When tetragonal InCaTe2 (P4/mmm, no. 123) is calculated with r2SCAN+rVV10, the reflection dip wavelength λ_dip is 400 nm and the reflectance R(λ_dip) is 27 %. We ran r²SCAN on cubic PtMgAs (F-43m, no. 216) and found that its reflection dip wavelength λ_dip is 500 nm and its reflectance R(λ_dip) is 28 %. When hexagonal magnesium diboride is calculated with r²SCAN, the reflection dip wavelength λ_dip is 480 nm and the reflectance R(λ_dip) is 34 %. We ran r²SCAN on tetragonal Au2MgSb (P4/mmm, no. 123) and found that its reflection dip wavelength λ_dip is 700 nm and its reflectance R(λ_dip) is 57 %. When monoclinic Zn11ZrMg (C2/m, no. 12) is calculated with r²SCAN, the reflection dip wavelength λ_dip is 670 nm and the reflectance R(λ_dip) is 59 %. When tetragonal SnSr2As2 (P4/mbm, no. 127) is calculated with r2SCAN+rVV10, the reflection dip wavelength λ_dip is 400 nm and the reflectance R(λ_dip) is 36 %. We ran r²SCAN on tetragonal Pd5Sc4La (P4/mmm, no. 123) and found that its reflection dip wavelength λ_dip is 400 nm and its reflectance R(λ_dip) is 27 %. We ran r²SCAN on monoclinic SnInNb3 (P2_1/m, no. 11) and found that its reflection dip wavelength λ_dip is 450 nm and its reflectance R(λ_dip) is 50 %. When Ba4Pd3Cu (Pmm2) is calculated with r²SCAN, the reflection dip wavelength λ_dip is 440 nm and the reflectance R(λ_dip) is 39 %. We ran r²SCAN on tetragonal Mn4CrV3 (P4/mmm, no. 123) and found that its reflection dip wavelength λ_dip is 480 nm and its reflectance R(λ_dip) is 44 %. We ran r²SCAN on orthorhombic PtZr3C (Imma, no. 74) and found that its reflection dip wavelength λ_dip is 410 nm and its reflectance R(λ_dip) is 35 %. When hexagonal BiAu (P6_3/mmc, no. 194) is calculated with r2SCAN+rVV10, the reflection dip wavelength λ_dip is 480 nm and the reflectance R(λ_dip) is 49 %. When orthorhombic Zn2PdSc (Cmcm, no. 63) is calculated with r²SCAN, the reflection dip wavelength λ_dip is 610 nm and the reflectance R(λ_dip) is 56 %. We ran r²SCAN on Sc4TiPt5 (P4/mmm) and found that its reflection dip wavelength λ_dip is 440 nm and its reflectance R(λ_dip) is 19 %. We ran r²SCAN on BaIrP (P213) and found that its reflection dip wavelength λ_dip is 670 nm and its reflectance R(λ_dip) is 35 %. We ran r²SCAN on tetragonal Al8Ni4Zr (I4/mmm, no. 139) and found that its reflection dip wavelength λ_dip is 390 nm and its reflectance R(λ_dip) is 45 %. We ran r²SCAN on tetragonal GaIr2TiY (I-4m2, no. 119) and found that its reflection dip wavelength λ_dip is 650 nm and its reflectance R(λ_dip) is 45 %. When orthorhombic Pd5RhSc6 (Cmmm, no. 65) is calculated with r²SCAN, the reflection dip wavelength λ_dip is 420 nm and the reflectance R(λ_dip) is 23 %. When tetragonal AgNi2Sc (P4/mmm, no. 123) is calculated with r²SCAN, the reflection dip wavelength λ_dip is 420 nm and the reflectance R(λ_dip) is 56 %. We ran r²SCAN on Sc2Fe3Ru (R-3m) and found that its reflection dip wavelength λ_dip is 410 nm and its reflectance R(λ_dip) is 51 %. We ran r²SCAN on MgSc4S5 (I4/m) and found that its reflection dip wavelength λ_dip is 440 nm and its reflectance R(λ_dip) is 3 %. When rhombohedral Hf3PdS6 (R-3, no. 148) is calculated with r²SCAN, the reflection dip wavelength λ_dip is 540 nm and the reflectance R(λ_dip) is 25 %. We ran r²SCAN on tetragonal Sn4Ag3PdSr2 (P-4m2, no. 115) and found that its reflection dip wavelength λ_dip is 490 nm and its reflectance R(λ_dip) is 32 %. When tetragonal Zn2AuTa (P4mm, no. 99) is calculated with r²SCAN, the reflection dip wavelength λ_dip is 450 nm and the reflectance R(λ_dip) is 49 %. When orthorhombic Sn2InPt2PdY3 (Amm2, no. 38) is calculated with r²SCAN, the reflection dip wavelength λ_dip is 480 nm and the reflectance R(λ_dip) is 44 %. When La3Tl5 (Cmcm) is calculated with r²SCAN, the reflection dip wavelength λ_dip is 400 nm and the reflectance R(λ_dip) is 46 %. When orthorhombic Zn5Ir6Nb (Cmmm, no. 65) is calculated with r²SCAN, the reflection dip wavelength λ_dip is 670 nm and the reflectance R(λ_dip) is 48 %. We ran r²SCAN on Y3P2Te (P-3m1) and found that its reflection dip wavelength λ_dip is 740 nm and its reflectance R(λ_dip) is 22 %. When orthorhombic YCa2Se3 (Immm, no. 71) is calculated with r2SCAN+rVV10, the reflection dip wavelength λ_dip is 660 nm and the reflectance R(λ_dip) is 3 %. We ran r²SCAN on tetragonal MgPrSi2 (I4_1/amd, no. 141) and found that its reflection dip wavelength λ_dip is 440 nm and its reflectance R(λ_dip) is 50 %. We ran r2SCAN+rVV10 on orthorhombic Bi3Ag (Imm2, no. 44) and found that its reflection dip wavelength λ_dip is 420 nm and its reflectance R(λ_dip) is 63 %. When CaCu2Al2 (I4/mmm) is calculated with r²SCAN, the reflection dip wavelength λ_dip is 400 nm and the reflectance R(λ_dip) is 39 %.